[AsO$_{3}$(C$_{6}$H$_{5}$O$_{2}$)]2- (solvent: water), tetrahedral, singlet, ligand bound by 1 phenolic O, protonated at phenolic O; ligand, in any protonation state: catecholate | ωB97M-V/SMD//B3LYP-D4 with no outer waters | q$_{IAO}$(As) 2.06 e | intrinsic atomic orbital charge on the catecholate ligand -0.69 e | average oxo ligand charge (IAO) -1.12 e | charge of the most positive hydrogen atom in the intrinsic atomic orbital basis 0.375 e